DFT results

At the r²SCAN level, PdSiY (No. 59) shows an absorption of a small sphere in water (400 to 700 nm) of 15 μm²/μm³ and an absorption of a small sphere in water (700 to 1350 nm) of 6.8 μm²/μm³.

According to r2SCAN+rVV10, BaSr5Bi4 (C2/m) has an absorption of a small sphere in water (400 to 700 nm) of 10 μm²/μm³ and an absorption of a small sphere in water (700 to 1350 nm) of 1.9 μm²/μm³.

At the r²SCAN level, CaGa9Sc2 (No. 123) shows an absorption of a small sphere in water (400 to 700 nm) of 9.7 μm²/μm³ and an absorption of a small sphere in water (700 to 1350 nm) of 2.9 μm²/μm³.

According to r²SCAN, RhSi3Y (No. 107) has an absorption of a small sphere in water (400 to 700 nm) of 12 μm²/μm³ and an absorption of a small sphere in water (700 to 1350 nm) of 4.6 μm²/μm³.